Computed values

BEEF-vdW run on Fe2MnNi2 (0001) (R-3m, #166), 12.0 Å film (remark: doubtful: it includes the strain energy of another functional's geometry) finished: surface energy = 2.16 J/m²
DFT-r2SCAN run on AlY (001) (Cmcm, #63), 4.4 Å film (remark: doubtful: it includes the strain energy of another functional's geometry) finished: surface energy = 1.27 J/m²
DFT-PBEsol run on ordered HgS0.4Te0.6 (100) (I-4m2, #119), 8.9 Å film (remark: doubtful: the cells may differ in a second way, such as a distortion that only some of them made, so their differences needn't come from the stated change) finished: surface energy = 0.16 J/m²
DFT-r2SCAN run on CoGe4La2Pt (010) (Amm2, #38), 6.4 Å film finished: surface energy = 1.36 J/m²
DFT-HSE06 run on Li2MnO6Te (100) (C2, #5), 4.7 Å film finished: surface energy = 0.91 J/m²
DFT-PBEsol run on Al5Co2CuRu2 (110) (P4/mmm, #123), 4.2 Å film finished: surface energy = 2.28 J/m²
AM05 run on CuNiP2Sr2 (11-20) (P-6m2, #187), 7.9 Å film (remark: doubtful: it includes the strain energy of another functional's geometry) finished: surface energy = 1.16 J/m²
DFT-r2SCAN run on IrMgRuTa (110) (F-43m, #216), 15.4 Å film finished: surface energy = 2.67 J/m²